DFT results

| Compound | Theory | Interfacial work of separation [J m⁻²] | Shortest interfacial contact distance [Å] | Dipole-induced potential shift at the interface [eV] |
|---|---|---|---|---|
| Pmc21 AlGaN2(010) [wurtzite (10-10)] on P-3m1 CaMg2N2(0001) | r2SCAN+rVV10 | 1.63 | 1.98 | 1.88 |
| Pnma YF3(101) on C2/c BiO2(111) | r2SCAN+rVV10 | 0.894 | 2.20 | -0.0836 |